DFT results

Task: estimate the rev-vdW-DF2 result for AlCl3 adsorbate on the Al-terminated (100) surface of RuAl precovered with 2.5 C₂H₅C₅H₄ per nm² (surface cell area 1.61 nm²) (remark: the search may have missed a lower arrangement of the layer).
Answer: nearest surface Ru distance from adsorbate Al 2.46 Å, shortest bond from adsorbate Al to surface Al 2.72 Å, nearest surface Al distance from adsorbate Cl 2.41 Å and longest Al–Cl bond in the adsorbed species 2.33 Å